{"formula": "Re substituting for Mo at the Σ9 (114)[1-10] symmetric tilt grain boundary in bcc Mo", "case": "one Re per 0.21 nm² of grain boundary, 0 K tensile test along the boundary normal without Poisson contraction, 36-site bicrystal, smallest width 4.5 Å, boundary separation 14 Å, strain referenced to the pristine bicrystal length, tensile positive", "xc": "RPBE", "remark": "not fully relaxed", "normal stress under 14.25% tensile strain [GPa]": 18.9, "normal stress under 15% tensile strain [GPa]": 16.5}